Relaxed structures from a DFT study of Hf on Zr's site next to Si on Zr's site in ZrO2 (P21/c)

They can include metastable forms, forms that only their symmetry keeps from distorting, and reference structures, such as a clean host or a free molecule. Many lattices were held, and may come from another functional. Learned potentials proposed many of the starting structures, and made any amorphous part.

A supercell with the defect (1 Hf, 96 O, 1 Si and 46 Zr atoms), relaxed in r2SCAN:
144
Lattice="-4.2917 -10.4497 -5.2508 4.2917 -10.4497 5.2508 -11.1685 5.2249 5.2802" pbc="T T T"
Zr -3.383 -10.238 -3.742
O -4.985 -9.125 -2.752
O -4.482 -11.784 -2.497
O -4.509 -6.576 -2.532
O -2.591 -4.246 -1.907
O -2.602 -14.743 -1.843
O -7.754 -9.554 -1.805
O -2.616 -9.513 -1.837
Zr -6.054 -10.687 -1.507
Zr -6.073 -5.441 -1.519
Zr -3.892 -8.071 -1.18
Zr -3.82 -13.283 -1.095
Zr -8.978 -8.063 -1.076
O -2.089 -17.389 -0.782
O -7.247 -12.176 -0.783
O -2.118 -12.163 -0.788
O -7.246 -6.96 -0.789
O -12.412 -6.948 -0.766
O -2.326 -6.736 -0.806
O -0.219 -19.64 -0.121
O -5.395 -14.424 -0.113
O -0.251 -14.419 -0.118
O -10.544 -9.193 -0.085
O -5.286 -9.175 -0.085
O -10.535 -3.952 -0.103
O -0.208 -4.036 -0.111
O -5.386 -3.949 -0.11
O -4.91 -11.707 0.139
O -10.074 -6.507 0.149
O -4.928 -6.49 0.129
O -0.221 -6.698 0.337
Si -1.811 -7.216 0.706
O -3.066 -13.952 0.813
O -8.186 -8.749 0.809
O -2.816 -8.542 0.769
O -3.026 -3.552 0.769
O -13.348 -3.513 0.812
O -8.194 -3.508 0.8
Zr -1.355 -18.069 1.076
Zr -1.333 -12.85 1.109
Zr -6.475 -12.834 1.121
Zr -11.669 -7.641 1.136
Zr -6.495 -7.605 1.127
Zr -11.648 -2.395 1.129
Zr -6.493 -2.375 1.101
Zr -1.339 -2.392 1.114
Zr -4.261 -15.458 1.541
Zr 0.89 -15.448 1.492
Zr -9.401 -10.239 1.542
Zr -4.178 -10.195 1.545
Zr 0.849 -10.187 1.53
Zr -9.412 -5 1.526
Zr -4.266 -4.987 1.521
Zr -4.25 0.226 1.546
Zr 0.838 -5.077 1.592
O -2.55 -16.575 1.838
O -7.681 -11.356 1.847
O -2.504 -11.296 1.803
O -2.436 -6.156 1.79
O -12.852 -6.125 1.845
O -7.687 -6.117 1.842
O -7.703 -0.908 1.862
O -2.545 -0.929 1.863
O -0.677 -14.352 2.51
O -5.817 -14.308 2.529
O -10.968 -9.115 2.536
O -5.796 -9.089 2.511
O -10.974 -3.882 2.503
O -5.806 -3.884 2.503
O -0.694 -3.872 2.525
O -5.815 1.341 2.549
O -0.607 -9.151 2.612
O -0.2 -11.814 2.747
O -5.304 -11.743 2.748
O -5.352 -17.011 2.788
O -10.511 -11.789 2.755
O -10.505 -6.566 2.768
O -5.338 -6.55 2.756
O -5.357 -1.348 2.763
O -10.535 -1.327 2.865
O -0.087 -6.414 2.966
O -8.626 -14.774 3.443
O -3.486 -14.782 3.446
O -8.619 -9.548 3.425
O -3.463 -9.525 3.409
O 1.744 -9.497 3.399
O -3.454 -4.35 3.388
O -8.623 -4.3 3.416
O -8.623 0.918 3.428
Zr -6.91 -10.657 3.745
Zr -1.716 -10.609 3.728
Zr -6.923 -5.439 3.746
Zr -12.09 -0.15 3.708
Zr -6.92 -15.894 3.762
Zr -12.083 -10.677 3.751
Zr -12.071 -5.467 3.765
Hf -1.726 -5.467 3.766
Zr -6.933 -0.237 3.762
Zr 0.468 -13.268 4.144
Zr 0.447 -8.054 4.127
Zr -9.83 -13.28 4.164
Zr -4.663 -13.26 4.164
Zr -9.84 -8.057 4.17
Zr -4.672 -8.038 4.166
Zr -9.866 -2.9 4.2
Zr -4.658 -2.854 4.151
Zr -9.824 2.385 4.196
O -8.105 -12.163 4.469
O -2.952 -12.151 4.455
O 2.182 -12.155 4.477
O -8.124 -6.928 4.468
O -2.968 -6.921 4.472
O -8.199 -1.66 4.525
O -6.244 -9.177 5.146
O -11.316 -4.088 5.094
O -6.248 -3.949 5.133
O -1.119 -9.17 5.189
O -10.918 -11.727 5.385
O -5.777 -11.722 5.414
O -0.608 -11.708 5.38
O -10.935 -6.563 5.412
O -5.784 -6.491 5.385
O -0.663 -6.502 5.441
O -5.785 -1.287 5.38
O -10.936 3.928 5.408
O -9.047 -8.767 6.031
O 1.244 -8.756 6.045
O -3.897 -3.521 6.048
O -3.913 -8.742 6.054
O -9.043 -3.531 6.056
O -9.081 1.687 6.087
Zr -7.368 -7.598 6.374
Zr -2.2 -7.62 6.393
Zr -7.36 -2.396 6.374
Zr -5.106 -10.217 6.798
Zr -5.104 -5.006 6.794
O -8.57 -11.364 7.111
O -8.574 -6.14 7.112
O -3.399 -6.124 7.114
O -8.594 -0.928 7.122
O -6.694 -9.107 7.782
O -6.663 -3.882 7.771
O -6.205 -6.572 8.018
Zr -7.792 -5.444 8.988
